Compound  Symmetry  System  Theory  Remark  Extrinsic diffusion activation energy (fixed vacancy concentration) [eV]
VN  P-6m2  Si migration by the vacancy mechanism, on N's site, paired with a vacancy of N  r2SCAN  this method missed its lab check; a structure wasn't relaxed in its final electronic state; an upper bound  3.15
ZrC  Fm-3m  In migration by the vacancy mechanism, on Zr's site, paired with a vacancy of Zr  PBEsol on r²SCAN geometries  the same calculation in r2SCAN missed its lab check; a lower path may be missing  2.35
TiSi  Pnma  La migration by the vacancy mechanism, on Si's site, paired with a vacancy of Si, axes b < c < a  PBEsol on r²SCAN geometries  the same calculation in r2SCAN missed its lab check  0.90
Ti<sub>2</sub>CN  No. 141  Fe diffusion via vacancies, alloy with ordered site occupancy, diffusing atom at a Ti lattice site, forming a pair with a missing Ti atom  optB86b-vdW on r²SCAN geometries  the same calculation in r2SCAN missed its lab check  3.44
RhAl  Pm-3m  Cd migration by the vacancy mechanism, on Rh's site, paired with a vacancy of Rh  optB86b-vdW on r²SCAN geometries  the same calculation in r2SCAN missed its lab check; may not be converged with the cell's size; an upper bound  3.08
diniobium nitride (Nb<sub>2</sub>N)  No. 162  Os diffusion via vacancies, on the Nb sublattice, in a pair with one Nb vacancy  RPBE on r²SCAN geometries  the same calculation in r2SCAN missed its lab check  2.43
hafnium diboride (HfB<sub>2</sub>)  No. 191  Zn diffusion via vacancies, on the Hf sublattice, in a pair with one Hf vacancy  PBEsol on r²SCAN geometries  the same calculation in r2SCAN missed its lab check; may not be converged with the cell's size; an upper bound  5.23
iridium monosilicide (IrSi)  No. 62  Na diffusion via vacancies, replacing silicon, paired with a silicon vacancy, b the shortest and c the longest axis  PBEsol on r²SCAN geometries  the same calculation in r2SCAN missed its lab check; may not be converged with the cell's size; an upper bound  0.90
HfC  Fm-3m  Fe migration by the vacancy mechanism, on C's site, paired with a vacancy of C  optB86b-vdW on r²SCAN geometries  the same calculation in r2SCAN missed its lab check  2.18
zirconium diboride (ZrB<sub>2</sub>)  No. 191  Y diffusion via vacancies, on the Zr sublattice, in a pair with one Zr vacancy  RPBE on r²SCAN geometries  the same calculation in r2SCAN missed its lab check; may not be converged with the cell's size  5.95
OsAl  No. 221  Na diffusion via vacancies, on the Al sublattice, in a pair with one Al vacancy  r2SCAN  this method missed its lab check; a lower, disordered structure isn't counted  2.93
Nb4N3  I4/mmm  Re migration by the vacancy mechanism, on Nb's site, paired with a vacancy of Nb  PBEsol on r²SCAN geometries  the same calculation in r2SCAN missed its lab check  3.47
ScAl  Pm-3m  Pt migration by the vacancy mechanism, on Al's site, paired with a vacancy of Al  r2SCAN  this method missed its lab check; the whole cell distorts, so it may depend on the cell's size; an upper bound  2.46
niobium carbide (NbC)  No. 225  Ca diffusion via vacancies, on the Nb sublattice, in a pair with one Nb vacancy  optB86b-vdW on r²SCAN geometries  the same calculation in r2SCAN missed its lab check  5.19
purple plague (AuAl<sub>2</sub>)  No. 225  Cr diffusion via vacancies, on the Al sublattice, in a pair with one Al vacancy  r2SCAN  this method missed its lab check  1.07
molybdenum mononitride (MoN)  No. 62  Ga diffusion via vacancies, on the Mo site, paired with a V_Mo, axes b < c < a  optB86b-vdW on r²SCAN geometries  the same calculation in r2SCAN missed its lab check; the perfect host can distort, which makes this less sure; a structure wasn't relaxed in its final electronic state  2.71
zirconium disilicide (ZrSi<sub>2</sub>)  No. 63  Ti diffusion via vacancies, substitutional on the Zr site, bound to V_Zr, lattice parameters c < a < b  PBEsol on r²SCAN geometries  the same calculation in r2SCAN missed its lab check  5.20
tantalum nitride (TaN)  No. 189  Ni diffusion via vacancies, on the Ta sublattice, in a pair with one Ta vacancy  PBEsol on r²SCAN geometries  the same calculation in r2SCAN missed its lab check; may not be converged with the cell's size  3.39
rhodium silicide (RhSi)  No. 62  Au diffusion via vacancies, replacing silicon, paired with a silicon vacancy, b the shortest and c the longest axis  RPBE on r²SCAN geometries  the same calculation in r2SCAN missed its lab check  0.25
Ti3SiC2  P63/mmc  Zr migration by the vacancy mechanism, on Si's site, paired with a vacancy of Si  RPBE on r²SCAN geometries  the same calculation in r2SCAN missed its lab check  1.04
Mo<sub>3</sub>Al  No. 223  Li diffusion via vacancies, on the Mo sublattice, in a pair with one Mo vacancy  RPBE on r²SCAN geometries  the same calculation in r2SCAN missed its lab check; an upper bound  2.47
niobium nitride (NbN)  No. 187  Ag diffusion via vacancies, on the N sublattice, in a pair with one N vacancy  RPBE on r²SCAN geometries  the same calculation in r2SCAN missed its lab check; an upper bound  2.00
hafnium nitride (HfN)  No. 225  Ge diffusion via vacancies, on the Hf sublattice, in a pair with one Hf vacancy  optB86b-vdW on r²SCAN geometries  the same calculation in r2SCAN missed its lab check  3.31
Ti2N  P42/mnm  Bi migration by the vacancy mechanism, on Ti's site, paired with a vacancy of Ti  optB86b-vdW on r²SCAN geometries  the same calculation in r2SCAN missed its lab check  0.06